First-principles data

MnP-type FeP [Pnma] / PBEsol (remark: doubtful) / density of states N(E) averaged over approximately EF ± 0.2 eV: 0.258 states/eV per atom
GeSi₅N₈ [Pm, #6], uniaxial [100] strain of +1.6%, laterally clamped / HSE06@PBE / calculated lowest direct bandgap: 5.461 eV